Compound	Symmetry	Case	Theory	Remark	Result
Au6 Pd12 Sn1	R-3, no. 148	-	DFT-r2SCAN	-	electric field gradient V<sub>zz</sub> at Au -1.17 ×10²¹ V/m²; electric field gradient asymmetry η at the gold nucleus 0.47; magnitude of the Au quadrupole coupling constant 15.5 MHz; maximum gold nuclear quadrupole resonance (NQR) frequency 8.03 MHz
amorphous Zr64Pt23W8Cu5	-	-	DFT-r2SCAN	a learned potential made the glass	Young's modulus (Y) 72.772 GPa
calcite-type indium borate	R-3c, no. 167	substitutional Mg impurity at the In site (Mg<sub>In</sub>), at the allowed chemical potentials that minimize its formation energy	r2SCAN with HSE06 band edges	further charges may be stable	energy of defect formation with the Fermi level at the gap centre 0.57 eV
Cs8Au3HBr4	R-3m	-	r2SCAN+rVV10	-	electric field gradient V<sub>zz</sub> at Au -0.83 ×10²¹ V/m²; electric field gradient asymmetry η at the gold nucleus 0.88; magnitude of the Au quadrupole coupling constant 11.0 MHz; maximum gold nuclear quadrupole resonance (NQR) frequency 6.17 MHz
As1 Mn1 Pd1	Pnma, no. 62	-	r2SCAN with spin–orbit coupling	-	MAE per unit volume 0.34 MJ/m³; magneto-crystalline anisotropy energy E<sub>MCA</sub> 0.10 meV per magnetic atom; anisotropy field 0.88 T; hardness parameter κ 0.67; theoretical maximum energy product 189 kJ/m³
tungsten sulfoselenide (WSeS)	P-3m1, no. 164	-	HSE06 with spin–orbit coupling	-	intrinsic σ/τ at 600 K 2e-05 ×10¹⁸ per Ω m s
S2 Sr3 Te1	P-3m1, no. 164	-	HSE06 with spin–orbit coupling	-	intrinsic a-axis thermopower at 900 K -311 uV/K; c-axis Seebeck coefficient α<sub>c</sub> (undoped, T = 900 K) -1310 uV/K
Ge2 La2 N1 Sc2	I4/mmm, no. 139	-	DFT-r2SCAN	-	formation energy -1.33 eV atom⁻¹